compound  symmetry  theory  transverse speed of sound in a polycrystal [km/s]  elastic Debye temperature [K]
Ag2CdGeS3Te  P1  PET-OMAD-S (machine-learned potential)  1.653  191.4
Ga₄Al₃As₇  P1, No. 1  SevenNet-0+D3(BJ) (machine-learned potential)  2.548  299.0